## Si [Fd-3m], interstitial Au at the 30° Shockley partial, Burgers vector 1/6⟨112⟩, line along ⟨110⟩, glide plane (111), core structure: glide set, with its core atoms paired along the line, one defect per 15.4 Å of line
HSE06 on r2SCAN geometries results
remark: the same calculation in r2SCAN missed its lab check
defect–dislocation binding energy at E$_{F}$ = E$_{V}$ + 0.16 eV, positive for attraction: 1.44 eV
defect–dislocation binding energy at E$_{F}$ = E$_{V}$ + 1.11 eV, positive for attraction: 1.88 eV

## GaP [F-43m, #216], oxygen replacing phosphorus at the gallium core of the Lomer edge dislocation, Burgers vector 1/2⟨110⟩, line along ⟨110⟩, glide plane (001), core structure: 5/7 ring, one defect per 15.4 Å of line
r2SCAN results
remark: this method missed its lab check in Si; includes the potential of a charged line, which depends on the cell; the crystal between the cell's cores is strongly sheared
E$_{b}$ to the dislocation (q = +1, E$_{b}$ > 0 attractive): 1.88 eV

## GaAs [F-43m, #216], bismuth replacing arsenic at the gallium core of the Lomer edge dislocation, Burgers vector 1/2⟨110⟩, line along ⟨110⟩, glide plane (001), core structure: 5/7 ring, one defect per 16.0 Å of line
r2SCAN results
remark: this method missed its lab check in Si; the clean dislocation would itself be charged; the crystal between the cell's cores is strongly sheared
E$_{b}$ to the dislocation (q = 0, E$_{b}$ > 0 attractive): 1.09 eV

## SiC [P63mc], interstitial B at the Si core of the basal 30° Shockley partial, 4H polytype, Burgers vector 1/3⟨1-100⟩, line along ⟨11-20⟩, glide plane (0001), core structure: glide set, with its core atoms paired along the line, one defect per 12.3 Å of line
r2SCAN results
remark: this method missed its lab check in Si
E$_{b}$ to the dislocation (q = +1, E$_{b}$ > 0 attractive): 2.37 eV
E$_{b}$ to the dislocation (q = 0, E$_{b}$ > 0 attractive): 2.92 eV
E$_{b}$ to the dislocation (q = -1, E$_{b}$ > 0 attractive): 2.66 eV

## Ge [Fd-3m, #227], H_i at the 90° Shockley partial, Burgers vector 1/6⟨112⟩, line along ⟨110⟩, glide plane (111), core structure: glide set, with the single-period reconstruction, one defect per 16.1 Å of line
dielectric-dependent r2SCAN hybrid on r2SCAN geometries results
remark: the same calculation in r2SCAN missed its lab check in Si; the clean core has a lower form, which was corrected for; an electronic state is unsure
dislocation binding energy with the Fermi level at the middle of the band gap, positive if attractive, defect charge +1 in the bulk and -1 at the dislocation core: 0.97 eV

## GaN [P6$_{3}$mc, #186], Ca replacing Ga at a mixed edge–screw threading dislocation with an a+c Burgers vector, Burgers vector b = 1/3⟨11-23⟩, ξ ∥ [0001], glide plane (1-100), most stable core structure found, defect spacing of 10.4 Å along the dislocation line
r2SCAN results
remark: this method missed its lab check in Si; may not be converged with the cell's size
E$_{b}$ to the dislocation (q = -1, E$_{b}$ > 0 attractive): 2.50 eV
E$_{b}$ to the dislocation (q = +1, E$_{b}$ > 0 attractive): 3.73 eV
E$_{b}$ to the dislocation (q = 0, E$_{b}$ > 0 attractive): 3.27 eV

## Zr [P6$_{3}$/mmc, #194], interstitial fluorine at the prism-plane ⟨a⟩-type edge dislocation, b = 1/3⟨11-20⟩, line direction [0001], slip plane (1-100), one defect per 10.2 Å of dislocation line
PBEsol results
remark: the same calculation in r2SCAN missed its lab check in other metals
defect–dislocation binding energy, positive for attraction: 0.19 eV

## AlN [P63mc], N vacancy at the perfect basal screw dislocation, Burgers vector 1/3⟨11-20⟩, line along ⟨11-20⟩, core structure: shuffle set, in the middle of a six-membered ring, one defect per 12.4 Å of line
r2SCAN results
remark: this method missed its lab check in Si
defect–dislocation binding energy at E$_{F}$ = E$_{V}$ + 0.28 eV, positive for attraction: 2.72 eV
defect–dislocation binding energy at E$_{F}$ = E$_{V}$ + 4.6 eV, positive for attraction: 3.21 eV

## W [Im-3m], Ar on W's site at the ⟨100⟩ edge dislocation, Burgers vector ⟨100⟩, line along ⟨011⟩, glide plane (011), one defect per 8.9 Å of line
r2SCAN on PBEsol geometries results
remark: this method missed its lab check
defect–dislocation binding energy, positive for attraction: 4.50 eV

## ZnS [F-43m], Cu on Zn's site at the perfect screw dislocation, Burgers vector 1/2⟨110⟩, line along ⟨110⟩, core structure: shuffle set, in the middle of a six-membered ring, one defect per 15.2 Å of line
HSE06 on r2SCAN geometries results
remark: the same calculation in r2SCAN missed its lab check in Si
defect–dislocation binding energy at E$_{F}$ = E$_{V}$ + 0.13 eV, positive for attraction: 0.53 eV
defect–dislocation binding energy at E$_{F}$ = E$_{V}$ + 3.19 eV, positive for attraction: 0.20 eV

## InP [F-43m], interstitial F at the P core of the 30° Shockley partial, Burgers vector 1/6⟨112⟩, line along ⟨110⟩, glide plane (111), core structure: glide set, with its core atoms paired along the line, one defect per 16.7 Å of line
HSE06 on r2SCAN geometries results
remark: the same calculation in r2SCAN missed its lab check in Si; includes the potential of a charged line, which depends on the cell
E$_{b}$ to the dislocation (q = -1, E$_{b}$ > 0 attractive): 0.80 eV

## AlAs [F-43m, #216], Fe_Al at the As core of the 90° Shockley partial dislocation, Burgers vector 1/6⟨112⟩, line along ⟨110⟩, glide plane (111), core structure: glide set, with the double-period reconstruction, one defect per 16.1 Å of line
HSE06 on r2SCAN geometries results
remark: the same calculation in r2SCAN missed its lab check in Si; includes the potential of a charged line, which depends on the cell
defect–dislocation binding energy at E$_{F}$ = E$_{V}$ + 0.77 eV, positive for attraction: 0.79 eV
defect–dislocation binding energy at E$_{F}$ = E$_{V}$ + 1.45 eV, positive for attraction: 0.84 eV